At the PBEsol level, orthorhombic Fe2PdPtNi4 [Pmm2] (superlattice period 1 + 1) shows a mean distance from Pt to its 12 nearest neighbours of 2.596 Å.
At the PBEsol level, monoclinic CoPdPtNi2 [Pm] (superlattice period 1 + 1) shows a mean distance from Pt to its 12 nearest neighbours of 2.618 Å and a mean distance from Pd to its 12 nearest neighbours of 2.623 Å.
According to PBE, orthorhombic AgPt [Pmmm] (superlattice period 3 + 3) has a mean distance from Pt to its 12 nearest neighbours of 2.840 Å.